tetragonal MoIr2Zn (space group #123) was studied in HSE, where its elastic Debye temperature equals 415.4 K.
Within HSE, monoclinic HfSn2GeO8 (space group #12) is found to have a calculated band gap of 3.81 eV.
Within r²SCAN, trigonal Hf3V2CN4 (space group #156) (lattice fixed to that of Nb3V2CN4) is found to have a density of states within about 0.2 eV of the Fermi level of 0.333 states/eV per atom and a spin polarisation near the Fermi level of -3.89 %.
Within rev-vdW-DF2, rhombohedral Cd4SSe2Te (space group #160) is found to have a volume of 30.4 Å³/atom.
Within HISS, hexagonal TiMo3Ru4 (space group #187) is found to have a volume of 14.2 Å³/atom.
tetragonal Ta3Nb4 (space group #139) ((001) biaxial strain, ε_∥ = -2.4%, ε_⊥ = 0) was studied in PET-OMAD-S (machine-learned potential) (remark: without LO-TO splitting), where its highest zone-center phonon frequency equals 213 cm-1.
Within GGA-PBEsol, triclinic Cd4Hg2S4TeSe (space group #1) (biaxial ε_∥ = +1.5%, (001) plane) is found to have a lowest optical phonon at the zone centre (negative if imaginary) of 29.15 cm⁻¹.
tetragonal Si3CGe2 (space group #119) (uniaxial [110] strain of -1.2%) was studied in optPBE-vdW, where its density of states within about 0.2 eV of the Fermi level equals 0.055 states/eV per atom, its energy relative to the unstrained cell equals 1.084 meV/atom and its uniaxial stress, positive in tension equals -1.585 GPa.
Within HSE, B2 TiAl (space group #221) (remark: without LO-TO splitting) is found to have a highest zone-center phonon frequency of 328 cm-1.
Within r²SCAN, monoclinic LiSnBr3 (space group #11) (+3.38% [100]/[010] shear strain) is found to have an energy relative to the unstrained cell of 0.095 meV/atom and a shear stress of 0.035 GPa.
Within HSE, Cd4HgSTe4 (space group R3m) is found to have a calculated smallest direct gap of 0.727 eV and a hole mass (harmonic mean over directions) of 0.196 m_e.
monoclinic CsRbK2O4 (space group #5) was studied in SCAN, where its mean electron effective mass equals 0.96 m_e.
Within r²SCAN, hexagonal Sc2Ni2Te (space group #187) is found to have a density of states within about 0.2 eV of the Fermi level of 1.109 states/eV per atom, a shear modulus (Hill average) of 8.66 GPa, a Young's modulus (Hill average) of 25.18 GPa, an elastic constant C11 of 117.3 GPa, an elastic constant C12 of 100.1 GPa and an elastic constant C13 of 62.79 GPa.
Within GGA-PBEsol, monoclinic CsBiN (space group #12) (biaxial ε_∥ = +2%, (010) plane) is found to have a volume of 37.1 Å³/atom.
Within PET-OMat-S (machine-learned potential), MgScInAl (space group Pmmm) is found to have a volume of 20.5 Å³/atom.
tetragonal BeAg2SnS4 (space group #121) was studied in HSE, where its calculated smallest direct gap equals 1.497 eV.
SrAg2SiS3Se (space group P1) (on the lattice of BaAg2SiS3Se) was studied in GGA-PBEsol (remark: without LO-TO splitting), where its highest zone-center phonon frequency equals 494 cm-1.
tetragonal Cd2SnSiN4 (space group #82) was studied in GGA-PBEsol, where its lowest optical phonon at the zone centre (negative if imaginary) equals 110.5 cm⁻¹.
Within TM, rhombohedral Cd4Zn3S5Te2 (space group #160) (remark: doubtful: it includes the strain energy of another functional's geometry) is found to have a formation energy of -0.49 eV/atom.
LaPd2Sn (space group R-3m) was studied in HSE, where its calculated band gap equals 0.00 eV.
Within SG4, tetragonal Rb2PoCl6 (space group #87) is found to have a lowest optical phonon at the zone centre (negative if imaginary) of 11.17 cm⁻¹, a mean electronic relative permittivity of 3.002, a long-wavelength refractive index (mean over directions) of 1.733 and a birefringence (extraordinary less ordinary index) of -0.001.
Within PET-OMat-S+D3(BJ) (machine-learned potential), orthorhombic MoWN4 (space group #25) is found to have a volume of 9.5 Å³/atom.
hexagonal Sc3IrGa2Al3 (space group #189) was studied in HSE12s+SOC, where its calculated band gap equals 0.00 eV.
triclinic SrMg4AsP7 (space group #1) was studied in r²SCAN, where its density equals 3.018 g/cm³, its mean distance to the nearest neighbour equals 2.380 Å, its lattice constant a equals 6.561 Å, its lattice constant b equals 6.636 Å, its lattice constant c equals 7.295 Å and its mean distance from Sr to its 6 nearest neighbours equals 2.962 Å.